Calculated properties

- rhombohedral KPd2Se3 (R-3m): r²SCAN+rVV10 shifted to the HSE06 gap long-wavelength limit of the optical refractive index n_∞ 3.31, electronic dielectric constant 11.0, optical constant n at 589 nm 3.61, long-wavelength birefringence 0.735, Δn at 589 nm 0.873, direct absorption onset at α = 1 μm⁻¹ 1.23 eV